First-principles data

formula  space group  method  result
ScAgCr2O8  I-4m2  GGA-PBEsol  elastic stiffness c13 89.61 GPa; elastic stiffness c33 218.6 GPa; elastic stiffness c44 21.23 GPa; ν<sub>H</sub> 0.378; longitudinal acoustic velocity (polycrystalline average) 5.880 km s⁻¹; transverse elastic wave velocity in the polycrystal 2.604 km s⁻¹
CaPbSO<sub>6</sub>  #149  DFT-LDA  elastic stiffness c13 55.84 GPa; elastic stiffness c33 130.1 GPa; elastic stiffness c44 43.77 GPa; ν<sub>H</sub> 0.310; longitudinal acoustic velocity (polycrystalline average) 5.640 km s⁻¹; transverse elastic wave velocity in the polycrystal 2.959 km s⁻¹
MnWF<sub>6</sub>  #148  GGA-PBEsol  elastic stiffness c13 9.08 GPa; elastic stiffness c33 37.61 GPa; elastic stiffness c44 15.10 GPa; largest atomic spin magnetic moment 4.266 μB; ν<sub>H</sub> 0.024; longitudinal acoustic velocity (polycrystalline average) 2.174 km s⁻¹
LaNaOS  #129  GGA-PBEsol  elastic stiffness c13 37.26 GPa; elastic stiffness c33 92.73 GPa; elastic stiffness c44 22.47 GPa; ν<sub>H</sub> 0.283; longitudinal acoustic velocity (polycrystalline average) 4.819 km s⁻¹; transverse elastic wave velocity in the polycrystal 2.649 km s⁻¹
LaScCu2  P4/mmm, #123  GGA-PBEsol  elastic stiffness c13 60.04 GPa; elastic stiffness c33 126.5 GPa; elastic stiffness c44 27.48 GPa; Drude plasma energy ħω_p averaged over directions 4.954 eV; ω<sub>p</sub> (basal plane) 5.270 eV; Drude ħω_p (c-axis component) 4.252 eV
AuIrS<sub>2</sub>  #166  GGA-PBEsol  elastic stiffness c13 108.7 GPa; elastic stiffness c33 341.7 GPa; elastic stiffness c44 20.83 GPa; ν<sub>H</sub> 0.368; longitudinal acoustic velocity (polycrystalline average) 4.328 km s⁻¹; transverse elastic wave velocity in the polycrystal 1.975 km s⁻¹
Hf<sub>3</sub>S<sub>5</sub>Te  #157  rVV10  elastic stiffness c13 9.04 GPa; elastic stiffness c33 34.01 GPa; elastic stiffness c44 8.43 GPa; ν<sub>H</sub> 0.232
ordered SrSe<sub>0.8</sub>Te<sub>0.2</sub>  #87  HSE  elastic stiffness c13 14.75 GPa; elastic stiffness c33 93.74 GPa; elastic stiffness c44 20.80 GPa; ν<sub>H</sub> 0.231; longitudinal acoustic velocity (polycrystalline average) 4.128 km s⁻¹; transverse elastic wave velocity in the polycrystal 2.442 km s⁻¹
SrCu<sub>2</sub>S<sub>2</sub>  #139  GGA-PBEsol  elastic stiffness c13 53.22 GPa; elastic stiffness c33 135.9 GPa; elastic stiffness c44 19.61 GPa; ν<sub>H</sub> 0.330; longitudinal acoustic velocity (polycrystalline average) 4.753 km s⁻¹; transverse elastic wave velocity in the polycrystal 2.393 km s⁻¹
Au2AgZn  P4/mmm  GGA-PBEsol  elastic stiffness c13 140.9 GPa; elastic stiffness c33 152.2 GPa; elastic stiffness c44 57.01 GPa; ν<sub>H</sub> 0.418; longitudinal acoustic velocity (polycrystalline average) 3.476 km s⁻¹; transverse elastic wave velocity in the polycrystal 1.307 km s⁻¹
ordered Cd<sub>0.6</sub>Zn<sub>0.4</sub>Se<sub>0.2</sub>Te<sub>0.8</sub>  #119  GGA-PBEsol  elastic stiffness c13 39.41 GPa; elastic stiffness c33 60.54 GPa; elastic stiffness c44 22.66 GPa; ν<sub>H</sub> 0.336; longitudinal acoustic velocity (polycrystalline average) 3.461 km s⁻¹; transverse elastic wave velocity in the polycrystal 1.721 km s⁻¹
RbNaS  #187  GGA-PBEsol  elastic stiffness c13 5.38 GPa; elastic stiffness c33 30.65 GPa; elastic stiffness c44 6.42 GPa; ν<sub>H</sub> 0.302; longitudinal acoustic velocity (polycrystalline average) 3.555 km s⁻¹; transverse elastic wave velocity in the polycrystal 1.892 km s⁻¹
ordered In<sub>0.2</sub>Al<sub>0.8</sub>P<sub>0.6</sub>Sb<sub>0.4</sub>  #160  GGA-PBEsol  elastic stiffness c13 36.43 GPa; elastic stiffness c33 130.9 GPa; elastic stiffness c44 29.24 GPa; ν<sub>H</sub> 0.279; empirically predicted hardness H<sub>V</sub> 5.166 GPa; longitudinal acoustic velocity (polycrystalline average) 5.451 km s⁻¹
HgAlSI  #156  rVV10  elastic stiffness c13 8.06 GPa; elastic stiffness c33 29.34 GPa; elastic stiffness c44 4.92 GPa; ν<sub>H</sub> 0.290; longitudinal acoustic velocity (polycrystalline average) 2.722 km s⁻¹; transverse elastic wave velocity in the polycrystal 1.481 km s⁻¹
ordered K<sub>0.5</sub>Na<sub>0.5</sub>CaBr<sub>3</sub>  #146  GGA-PBEsol  elastic stiffness c13 17.11 GPa; elastic stiffness c33 28.25 GPa; elastic stiffness c44 10.40 GPa; ν<sub>H</sub> 0.336; longitudinal acoustic velocity (polycrystalline average) 3.212 km s⁻¹; transverse elastic wave velocity in the polycrystal 1.598 km s⁻¹
TiCdGa<sub>2</sub>  #123  GGA-PBEsol  elastic stiffness c13 65.81 GPa; elastic stiffness c33 188.5 GPa; elastic stiffness c44 47.59 GPa; ν<sub>H</sub> 0.278; longitudinal acoustic velocity (polycrystalline average) 4.840 km s⁻¹; transverse elastic wave velocity in the polycrystal 2.684 km s⁻¹